First-principles data

crystal & system & method & remark & result \\
\hline
Mg solute at the Σ13 (31-40)/[0001] symmetrical tilt grain boundary of hcp Ru & 1 solute atom per 0.83 nm² & GGA-PBEsol & only its sign in r2SCAN was checked against measurements & Rice-Wang change in cleavage work per impurity atom (negative when embrittling), impurity left in place on cleavage -0.89 eV \\
fcc Cu Σ7 (321)[-111] symmetrical tilt boundary containing Zr & 1 solute atom per 0.96 nm² & RPBE & only its sign in r2SCAN was checked against measurements & Rice-Wang change in cleavage work per impurity atom (negative when embrittling), impurity left in place on cleavage 0.93 eV \\
Ni replacing Al at the coincidence interface of RhAl(110) with O-terminated α-quartz SiO2(0001) & 1 solute per 1.25 nm², 10:6 surface unit cell match, twist angle 0°, SiO2 strain 0.9% and -1.1% & RPBE & the same calculation in r2SCAN missed its lab check; an idealized interface, with no sites tried inside the SiO2; the partner has distorted; the conductor would break within itself first; the fracture surfaces are metastable; the bare oxygen-rich face may have a lower form & Rice-Wang ΔW_sep per solute, solute retained on the cleaved RhAl surface (< 0 embrittling) -1.28 eV \\
O impurity at the coincidence interface of (111)-oriented Cu and (110)-oriented Mo & area per solute 1.11 nm², surface cell ratio 10:8, relative rotation 5.3°, residual Mo strain 0.3% / -1.7% & r²SCAN & this method missed its lab check; an idealized interface, with no sites tried inside the Mo; the conductor would break within itself first & change in Griffith work of interfacial separation per solute atom (Rice-Wang, negative if embrittling), solute on the copper fracture surface -0.28 eV; change in work of separation per unit area (solute on the Cu fracture surface) -0.04 J m⁻² \\
Mg at the coincidence interface of Mo(110) with Ta-terminated WC-type TaN(0001) & one solute atom per 1.05 nm², matched at 15:14 surface cells, rotated by 0.4°, TaN strained by 1.4% and -0.7% & r²SCAN & this method missed its lab check; an idealized interface, with no sites tried inside the TaN; the host has moments that may be an artifact & Rice-Wang ΔW_sep per solute, solute retained on the cleaved TaN surface (< 0 embrittling) -1.53 eV; change in work of separation per unit area, solute on the TaN fracture surface -0.23 J m⁻² \\
N at the Σ13 (510)[001] symmetric tilt grain boundary in bcc W & one solute atom per 0.77 nm² & r²SCAN & only its sign was checked against measurements & Rice-Wang change in cleavage work per impurity atom (negative when embrittling), impurity left in place on cleavage -1.19 eV; solute-induced change in work of separation, without solute migration to a more stable surface site -0.25 J m⁻² \\
Sb at the Cu/TiN coincidence phase boundary with (111) planes facing each other and Ti-terminated TiN & 1 solute per 0.66 nm², 4:3 surface unit cell match, twist angle 30°, TiN strain -2.4% and -2.4% & GGA-PBEsol & the same calculation in r2SCAN missed its lab check; an idealized interface, with no sites tried inside the TiN; the conductor would break within itself first & Rice-Wang ΔW_sep per solute, solute retained on the cleaved TiN surface (< 0 embrittling) -1.83 eV \\